Calculated properties

With harmonic transition-state theory on rev-vdW-DF2, we obtain for NH$_{3}$* → NH$_{2}$* + H* on Cp-precovered Ru(10$\bar{1}$5) (1.8 Cp/nm²) (1.69 nm² cell) (remark: this method missed its lab check on clean surfaces' barriers) a base-10 logarithm of the forward reaction rate constant in s⁻¹ at 200 °C of 5.8, a base-10 logarithm of the forward reaction rate constant in s⁻¹ at 300 °C of 7.0, a base-10 logarithm of the forward reaction rate constant in s⁻¹ at 400 °C of 7.9 and a log10 of the reverse rate constant in s⁻¹ at 300 °C, per site at unit coverages of 0.2.